Calculated properties

We ran r²SCAN+rVV10 on SnGeSSe (space group P2₁/m, monoclinic) (-1% (001) biaxial strain) and found that its longest distance from Ge to its first shell of neighbours is 2.577 Å and its strain normal to the (001) plane is 0.510 %.
We ran r²SCAN on ZrTi3Ge2 (space group Fmm2) (+0.8% uniaxial strain along [100]) and found that its longest distance from Ge to its first shell of neighbours is 2.763 Å and its mean transverse strain is -0.192 %.
When Zr2Nb2Ge3 (space group C2/m) (+2.25% biaxial strain in the (001) plane) is calculated with r²SCAN, the longest distance from Ge to its first shell of neighbours is 3.031 Å and the strain normal to the (001) plane is -1.343 %.
When SnGe5 (space group Cm) (at 1 GPa) is calculated with r²SCAN, the longest distance from Ge to its first shell of neighbours is 2.618 Å.